DFT results

gallium nitride, hafnium-for-gallium substitution, net charge +1 e
functional: r²SCAN + T-matrix
remark: not checked against measurements; the defect's scattering is probably a little low; a weak resonance can come from the cell's size
frequency of resonant phonon scattering: 2.9 THz

amorphous InGaZnO₄ with a low mass density of 5.53 g cm⁻³, hydroxyl's O at interstitial H (charge -1; with two electrons trapped on metals)
functional: LAK ΔSCF on r²SCAN geometries
remark: a learned potential made the glass; without the cell's charged background, about 0.2 eV higher per unit of positive charge; some sites may ionize in a larger cell; some sites aren't minima in HSE06; most sites include a lasting rearrangement of the glass; most sites are probably less stable than at charge +1
avg. ΔBE(O 1s) (32 sites, vs. mean O BE of the defect-free film): 1.15 eV
O 1s BE shift vs. the defect-free film's O mean (lowest of 32 sites): 0.11 eV
shift in O 1s core-electron binding energy (ΔCEBE) from the O average of the film without defects, maximum of 32 sites: 2.55 eV
average O 1s BE shift for the 5 sites with 1 Ga and 1 Zn nearest neighbors (vs. the O mean in the defect-free film): 1.47 eV
avg. ΔBE(O 1s) (3 sites bonded to 2 In, vs. mean O BE of the defect-free film): 0.59 eV
avg. ΔBE(O 1s) (3 sites bonded to 3 In, vs. mean O BE of the defect-free film): 0.76 eV

In-Ga-Zn oxide (amorphous, 3:1:2 metal atomic ratio), In atom (bonded to 5 O; 3.81 Å from the defect) at interstitial H (charge -1; as H on metal; nearest metals In at 1.7 Å, Ga at 1.9 Å, Zn at 2.9 Å, Ga at 3.0 Å and Ga at 3.2 Å)
functional: r2SCAN
remark: such values missed their lab check, which had only other elements; a learned potential made the glass; usually not the lowest form at this charge
¹¹⁵In C_Q: -135 MHz
EFG asymmetry parameter η: 0.44

silicon, oxygen interstitial adjacent to a hydrogen interstitial, charge -1, Cs symmetry, atom: the defect's H, with 1 Si as neighbours
functional: r2SCAN
highest local vibrational mode (LVM) frequency with only this atom allowed to move: 1364 cm^-1
Einstein wavenumber along the intermediate principal axis (all other atoms fixed): 814 cm^-1
lowest principal Einstein frequency of the atom with the rest of the lattice held fixed: 776 cm^-1

hydroxylated m-ZrO₂(-111) slab with 4.5 bridge-bonded OH per nm² of surface, surface O atom (bonded to Zr, and to Zr of the adsorbate; accepting an H bond from O; 0.4 Å above the adsorbate-free surface's top heavy atom) beside the adsorbed product of the step O-Zr(NMe2)3* + H2O → O-Zr(NMe2)2(OH)* + HNMe2 (earlier: Zr(NMe2)4 binds at O-H and loses NMe2 as HNMe2), adsorbed at a surface density of 0.75 × 10¹⁴ per cm²
functional: r²SCAN on r²SCAN+rVV10 geometries
remark: the product may have lower forms
ground-state Bader charge of O: -1.24 e
Bader charge of O with the core hole (hole charge included): -0.76 e

gas-phase reaction AlH2(CH3CH(CH3)O) → AlH3 + CH3C(CH3)O
functional: ωB97M(2)//PBE0-D3(BJ)
remark: the same calculation in ωB97M-V missed its lab check
reaction enthalpy at 298 K: 185.7 kJ mol⁻¹

aqueous-phase reaction of HF₂⁻ with Ge(GeH₃)₂F-GeH₃ (Ge cluster model) that breaks the Ge-Ge bond, microsolvated by 3 extra waters, 1 mol/L etchant, associative route
functional: ωB97M-V/SMD//B3LYP-D4
remark: this method missed its lab check; ωB97M-V's barriers for Ge and SiGe are far above those from measured etch rates
ΔG‡ component at 25 °C from the electronic energy in vacuum: 20.1 kJ mol⁻¹
solvation part of ΔG_act (continuum model, T = 25 °C): 45.8 kJ mol⁻¹
ZPE correction to the activation free energy at 25 °C: 3.7 kJ mol⁻¹
thermal enthalpy term ΔH‡_therm of the Gibbs energy of activation at 25 °C: 2.0 kJ mol⁻¹
-TΔS term in the Gibbs free energy barrier at 25 °C: 52.0 kJ mol⁻¹

perovskite BaTiO3, (001) film at -3% biaxial strain, space group P4mm, pseudocubic axes a ≤ b
functional: LDA
remark: the same calculation in PBEsol on the r2SCAN+rVV10 structure missed its lab check
a-axis high-frequency permittivity ε_∞: 6.35
high-frequency dielectric constant along b: 6.35
ε^∞_cc: 5.42

bixbyite indium oxide (space group Ia-3), nitrogen interstitial, charge 0, spin 1/2, about C1 symmetry, nucleus: O with 4 In at 2.13 to 2.24 Å, 2.88 Å from the atom with the most spin
functional: r²SCAN on HSE06 geometries
remark: in a test radical the isotropic part was over 25% off the all-electron value
¹⁷O A_iso: -5.82 MHz
anisotropic ¹⁷O hyperfine coupling constant b (A∥ = a + 2b): -3.43 MHz

reaction Ti(CH3CH(CH3)O)2* → Ti(CH3CH(CH3)O)(CH3C(CH3)O)* + H* on Si-terminated C49-TiSi2(021) (axes a < c < b)
functional: harmonic transition-state theory on RPBE//rev-vdW-DF2
remark: the surface itself rearranges; the barrier may be too low, as DFT didn't follow the whole path; the saddle is mainly another motion than the bond's breaking
decadic logarithm of the forward rate coefficient in s⁻¹ at 200 °C: -1.2
decadic logarithm of the forward rate coefficient in s⁻¹ at 300 °C: 1.2
decadic logarithm of the forward rate coefficient in s⁻¹ at 400 °C: 2.8
log10 of the site-normalized backward rate constant in s⁻¹ at unit coverages, 300 °C: -1.6

cleavage of the Si–N bond by H₃PO₄ in water for the Si(NH₂)₃-NHCH₃ cluster model of SiCN, microsolvated by 3 extra waters, 1 mol/L etchant, associative route
functional: r²SCAN-D4/SMD//B3LYP-D4
remark: this method missed its lab check
G_rel of the 3rd intermediate (adduct, T = 25 °C, zero at isolated reactants): -91.0 kJ mol⁻¹
G(TS4) − G(separated reactants) for Si-N cleavage at 25 °C: -49.9 kJ mol⁻¹
relative Gibbs energy of the post-reaction complex (25 °C, separated reactants as zero): -159.1 kJ mol⁻¹

an extra Ga atom in amorphous SiO2, charge +3, Fermi level at mid-gap, mean over cells' lowest sites
functional: DD-PBE0 on r²SCAN geometries
remark: not checked against measurements; a learned potential made the glass
insertion energy relative to an isolated Ga atom: 1.97 eV

Al substituting for Co at the coincidence interface of Si-terminated CoSi2(111) with Ru(0001), one solute atom per 0.86 nm², matched at 7:13 surface cells, rotated by 5.2°, Ru strained by 2% and 2%
functional: r2SCAN
remark: not checked against measurements; an idealized interface, with no sites tried inside the Ru
min E_seg vs. substitutional solute in bulk CoSi₂ (E_seg < 0: segregation favored): -1.86 eV

HCN(ads) on HfSi(210) (Si-term., b < c < a)
functional: rev-vdW-DF2
shortest C–Si bond length between adsorbate and surface: 1.93 Å
shortest C–Hf bond length between adsorbate and surface: 2.34 Å
shortest N–Si bond length between adsorbate and surface: 1.93 Å
shortest N–Hf bond length between adsorbate and surface: 2.11 Å
carbon–hydrogen bond length in the adsorbate: 1.10 Å
carbon–nitrogen bond length in the adsorbate: 1.44 Å

(01-12) InF₃ surface, ligand transfer F* + AlCl(CH3)2 → Cl* + AlF(CH3)2, which hands Cl to a top In atom (originally bonded to 6 F), surface area of 1.17 nm² per cell
functional: r²SCAN+rVV10
remark: the saddle may be that of another motion
ΔZPE of activation from the adsorbed state: -0.01 eV
ZPE correction to the transition-state energy (vs. separated reactants): 0.05 eV

SiH₃SiH₂* dissociation into SiH₃* and SiH₂* on Mo(111)
functional: harmonic transition-state theory on rev-vdW-DF2
remark: this method missed its lab check on barriers
decadic logarithm of the forward rate coefficient in s⁻¹ at 200 °C: 11.1
decadic logarithm of the forward rate coefficient in s⁻¹ at 300 °C: 11.3
decadic logarithm of the forward rate coefficient in s⁻¹ at 400 °C: 11.5
log10 of the site-normalized backward rate constant in s⁻¹ at unit coverages, 300 °C: -5.0

epitaxial Al₀.₂₅Ga₀.₇₅N on GaN(0001) with no misfit strain relaxation, Ga atom (bonded to 4 N at 1.89 to 2.32 Å and 1 H at 1.94 Å; bonded to the added H; 6.0 Å into the Al0.25Ga0.75N from the interface at the Ga face (0001) of GaN) at interstitial H (charge +1; 4.9 Å into the Al0.25Ga0.75N from the interface at the N face (000-1) of GaN) in a stack
functional: PBEsol ΔSCF on HSE06 geometries
remark: atoms' shifts narrowly missed their lab check; one small model of the interface; the alloy is an ordered stand-in
Ga 2p chemical shift relative to the same atom in the absence of the defect: 1.02 eV
ΔE_B^initial(Ga 2p) vs. the same atom without the defect: 1.16 eV
final-state component of the Ga 2p CLS vs. the same atom in the defect-free cell: -0.14 eV

cyclo[CH₂CH₂CHCHCH] on Si-terminated tetragonal MoSi₂(112)
functional: r²SCAN+rVV10//rev-vdW-DF2
remark: the same calculation in rev-vdW-DF2 missed its lab check; the surface itself rearranges
reaction energy of formation from gaseous CH₄ and gaseous H₂: 4.44 eV

aqueous cleavage of the Si-O bond of Si(CH3)2(OSi(CH3)3)-OSi(CH3)3 by acid hydrolysis with H3O⁺, 3 additional explicit water molecules, 1 M etchant, associative pathway, not the lowest path found
functional: ωB97M-V/C-PCM//B3LYP-D4
remark: this method missed its lab check; probably too high, as the hydronium must stay beside the bond
Gibbs free energy barrier at 25 °C (largest rise from the reactants or any preceding minimum): 97.9 kJ mol⁻¹

bulk Ge (Fd-3m) containing Bi_Ge defects at a site fraction of 0.781% (3.4×10²⁰ cm⁻³), neutral dopants on a regular lattice, r2SCAN cell of the dopant-free crystal, SOC off, L valley used for the CBM
functional: r2SCAN
remark: the same calculation in HSE06 missed its lab check
Moss–Burstein shift from rigid-band filling of the pure host to the same electron concentration: 0.373 eV
m*_opt (undoped host, rigid bands, same electron concentration): 0.146 m_0
rigid-band unscreened plasma energy of the pristine host at equal electron density: 1.80 eV

polar orthorhombic (Pca21) ZrO2 with Sc on 3.12% of the cation sites and V on 3.12% of the cation sites, stress-free, one quasi-random Zr30ScVO64 cell
functional: LDA
remark: not checked against measurements
mean optical dielectric constant: 5.63

aqueous conversion of [Co(C3H5O3)(H2O)5]⁺ (octahedral, quartet, ligand bound by 1 carboxyl O, protonated at alcohol O) to [Co(C3H5O3)(H2O)3]⁺ (trigonal bipyramidal, quartet, ligand bound by 1 alcohol OH and 1 carboxyl O, protonated at coordinated alcohol O), balanced by liquid water; ligand, in any protonation state: L-lactate
functional: PBE0-D3(BJ)/SMD//B3LYP-D4 with no outer waters
remark: not checked against measurements
ΔG° at 25 °C: 4.4 kJ mol⁻¹

H interstitial at the SiO₂/Si₀.₅Ge₀.₅(001) interface (Si₀.₅Ge₀.₅ strained to Si), 0.4 Å into the amorphous SiO2 from interface 1, bonded to 1 Si at charge +1, bonded to 1 Si at charge -1, Fermi level at the VBM of Si0.5Ge0.5, against H2 molecules
functional: r2SCAN
remark: one site in one model; includes a wider rearrangement of the stack; not checked against measurements
ΔE_f, charge state -1: 0.79 eV

ZnSe (space group F-43m), coherent twin boundary on (111), a rotation twin, under 2% tensile biaxial strain in the plane, repeated every 36 Å
functional: TASK on r²SCAN geometries
remark: not checked against measurements; a shift away from the gap comes only from the repetition
calculated band-gap shrinkage: -0.014 eV
valence-band offset relative to the perfect crystal (positive when the edge is higher): -0.004 eV
E_CBM − E_CBM(perfect crystal): 0.010 eV

In-Ga-Zn oxide (amorphous, 1:1:4 metal atomic ratio), O atom (bonded to 4 Zn; to 1 In and 3 Zn without the defect; 2.30 Å from the defect) at interstitial H (charge -1; as a hydroxyl; nearest metals Zn at 2.5 Å, Zn at 2.6 Å, In at 2.7 Å, In at 2.8 Å and Zn at 2.9 Å)
functional: r2SCAN
remark: not checked against measurements; a learned potential made the glass; it may ionize in a larger cell; metals trap two of the electrons, and in HSE06 such forms are almost never as stable as charge +1; without the cell's charged background, about 0.2 eV higher per unit of positive charge; with the core hole its sign may differ
initial-state O 1s core-level binding energy shift relative to the O average in the defect-free film: -0.58 eV
initial-state ΔBE(O 1s) vs. the same atom without the defect: -0.69 eV

amorphous Si4O5N2, reaction Si-N + HF → Si-F + H-N of one molecule with one Si-N bond, at one 1.73 Å bond picked as typical, with the attacked Si bonded to 2 O and 2 N, and the leaving N to 3 Si at angles of 107° and 129° to the bond, with the molecule beside it, before it reacts
functional: r²SCAN+rVV10
remark: a learned potential made the glass
Si–N distance (attacked atom to leaving atom): 1.73 Å
interatomic distance from the attacked Si center to the F of the reacting molecule: 2.90 Å
r(F_mol···H_transferred): 0.95 Å
d(N_leaving–H_transferred): 3.83 Å

clean m-HfO₂(-111) surface with an adsorbed W_5 cluster, most stable flat-lying geometry
functional: r²SCAN+rVV10
r_min(W-W) within the cluster: 2.30 Å
distance to the nearest surface O atom: 2.02 Å
net atomic charge summed over the cluster, Bader method: 0.89 e
Σm_Hirshfeld over the cluster atoms (spin only): 0.2 Bohr magnetons
adhesion energy from a single-point free-cluster reference at the supported geometry (positive if bound): 9.70 eV

WSi2 (space group I4/mmm), neutral Si vacancy, rich limits set by the pure elements or spontaneous vacancies, ignoring other compounds
functional: RPBE on r²SCAN geometries
remark: not checked against measurements; may not be converged with the cell's size
defect formation energy (W-rich): 1.35 eV
defect formation energy (Si-rich): 1.80 eV

bond-switch-generated a-SiO₂ of normal density, one Kr atom, at one supercell's bottleneck, ringed by 10 Si and 10 O atoms and centred 2.59 Å from the nearest atom of the empty host, with a closest Kr–O contact of 2.85 Å
functional: PBE0-D3(BJ) on r²SCAN+rVV10 geometries
remark: the same calculation in r2SCAN+rVV10 missed its lab check on average over such films; the glass is a bond-switching model
activation energy for permeation, from the gas phase to the top of the easiest path through the glass: 0.71 eV
diffusion activation energy E_D (maximum along the most favourable pathway through the glass, measured from the most stable site): 0.99 eV

gas-phase dissociative electron attachment e⁻ + Ni(EtCp)H → NiH + EtCp⁻
functional: PBE0-D3(BJ)//ωB97X-D3(BJ)
remark: not checked against measurements
thermochemical onset at 0 K: 1.15 eV

Ag₂Al₇Ca₃ (space group R-3m), DFT-r2SCAN optimised crystal structure
functional: HSE06 + Boltzmann transport with a constant relaxation time
remark: the same calculation in r2SCAN missed its lab check on Hall coefficients for a constant mean free path; the mean Hall coefficient's sign depends on the scattering that is assumed
weak-field ordinary Hall coefficient at 295 K with the magnetic field along the a axis: -0.871 ×10⁻¹⁰ m³/C
ordinary weak-field Hall coefficient at 295 K with the field along the c axis (negative for electron-like carriers): 1.78 ×10⁻¹⁰ m³/C
directional mean of the ordinary Hall coefficient for ω_cτ ≪ 1 at 295 K (R_H < 0 for electrons): 0.012 ×10⁻¹⁰ m³/C

gaseous ZrMe3, name: trimethylzirconium
functional: PBE0-D3(BJ)//ωB97X-D3(BJ)
remark: not checked against measurements
vertical IE: 6.48 eV
adiabatic IP: 6.27 eV
VEA: 0.27 eV
electron affinity E(optimized neutral) − E(optimized anion): 0.38 eV
vertical detachment energy of the anion: 0.39 eV